How well do first-principles methods describe NaNd3GeS7 (P63)?

Density: lab: 4.905 g/cm³ (hexagonal, single crystal, calculated from X-ray cell) | calculated: r2SCAN 4.67 g/cm³; HSE06 4.7 g/cm³